Simulation summary

DFT-HSE06 run on monoclinic Br5MnSrTl (C2/c, no. 15) finished: calculated electronic band gap = 4.94 eV
DFT-r2SCAN run on monoclinic Ba7Pd5 (C2/m, no. 12) finished: number of electrons in occupied 5p states per Ba atom = 6.0, DOS-weighted average of E − EF over occupied Ba 5p states = -14.08 eV, number of electrons in occupied 4d states per Pd atom = 9.7, DOS-weighted average of E − EF over occupied Pd 4d states = -2.69 eV